Simulation summary

NaHNb2O6 [R3] by HSE06@PBE -> calculated lowest direct bandgap 4.758 eV
fcc Co by DFT (PBEsol) -> net magnetic moment μ 1.62 μ_B/atom [experiment: saturation moment per atom = 1.7 μB (close-packed cubic)]